First-principles data

Compound, Space group, Functional, Result
HfTaNb6, "Amm2, No. 38", r2SCAN meta-GGA, imaginary dielectric function ε2 (interband only) at 3 eV 17; imaginary dielectric function ε2 (interband only) at 5 eV 18
Rh7Al3, "C2/m, No. 12", r2SCAN meta-GGA, imaginary dielectric function ε2 (interband only) at 3 eV 14; imaginary dielectric function ε2 (interband only) at 5 eV 5.2
URh2Si2, "I4/mmm, No. 139", r2SCAN meta-GGA, imaginary dielectric function ε2 (interband only) at 3 eV 13; imaginary dielectric function ε2 (interband only) at 5 eV 9.1
TaWIr2, "Pmma, No. 51", r2SCAN meta-GGA, imaginary dielectric function ε2 (interband only) at 0.5 eV 49; imaginary dielectric function ε2 (interband only) at 0.75 eV 25; imaginary dielectric function ε2 (interband only) at 1 eV 22; imaginary dielectric function ε2 (interband only) at 1.25 eV 22; imaginary dielectric function ε2 (interband only) at 1.5 eV 22; imaginary dielectric function ε2 (interband only) at 2 eV 21
YMnC2, "P63/mmc, No. 194", r2SCAN meta-GGA, imaginary dielectric function ε2 (interband only) at 3 eV 8.2; imaginary dielectric function ε2 (interband only) at 5 eV 6.9
La2NiGa, "P21/m, No. 11", r2SCAN meta-GGA, imaginary dielectric function ε2 (interband only) at 0.5 eV 57; imaginary dielectric function ε2 (interband only) at 0.75 eV 47; imaginary dielectric function ε2 (interband only) at 1 eV 31; imaginary dielectric function ε2 (interband only) at 1.25 eV 25; imaginary dielectric function ε2 (interband only) at 1.5 eV 24; imaginary dielectric function ε2 (interband only) at 2 eV 21
MgZrAu2, "Fm-3m, No. 225", r2SCAN meta-GGA, imaginary dielectric function ε2 (interband only) at 3 eV 8.6; imaginary dielectric function ε2 (interband only) at 5 eV 8.0
Ca3In2Sn4, "C2/m, No. 12", r2SCAN meta-GGA, imaginary dielectric function ε2 (interband only) at 0.5 eV 18; imaginary dielectric function ε2 (interband only) at 0.75 eV 21; imaginary dielectric function ε2 (interband only) at 1 eV 23; imaginary dielectric function ε2 (interband only) at 1.25 eV 27; imaginary dielectric function ε2 (interband only) at 1.5 eV 27; imaginary dielectric function ε2 (interband only) at 2 eV 24
YbOsO3, "Cmcm, No. 63", r2SCAN meta-GGA, imaginary dielectric function ε2 (interband only) at 0.5 eV 4.8; imaginary dielectric function ε2 (interband only) at 0.75 eV 4.7; imaginary dielectric function ε2 (interband only) at 1 eV 4.3; imaginary dielectric function ε2 (interband only) at 1.25 eV 3.6; imaginary dielectric function ε2 (interband only) at 1.5 eV 4.6; imaginary dielectric function ε2 (interband only) at 2 eV 3.9
SrAg12, "I4/mmm, No. 139", r2SCAN meta-GGA, imaginary dielectric function ε2 (interband only) at 3 eV 1.5; imaginary dielectric function ε2 (interband only) at 5 eV 4.1
Pd2GaTe3, "P-3m1, No. 164", r2SCAN+rVV10, imaginary dielectric function ε2 (interband only) at 3 eV 9.8; imaginary dielectric function ε2 (interband only) at 5 eV 4.4
Ba2MgAu4Ge3, "P-4m2, No. 115", r2SCAN meta-GGA, imaginary dielectric function ε2 (interband only) at 3 eV 12; imaginary dielectric function ε2 (interband only) at 5 eV 6.0